- Ba₂Zr₂Ru₇ (P3̄m1): r2SCAN cell volume per atom 22.5 Å3/atom